Computed values

Compound, Space group, Case, Functional, Largest shift of a host atom [Å]
CaF2, I4/mmm, "neutral Cu interstitial, under +1% of biaxial strain in the (001) plane, 24-atom cell", PBE, 0.097
L-SbOF, Pnma, "neutral H interstitial, 24-atom cell", r²SCAN+D3(BJ), 1.308
CGe₂Si₅, "I4̄, #82", "neutral Li in an interstitial position, supercell of 32 atoms", r²SCAN, 0.133
cubic Mg₃P₂, -, "neutral Mg interstitial, supercell of 40 atoms", PBE, 0.245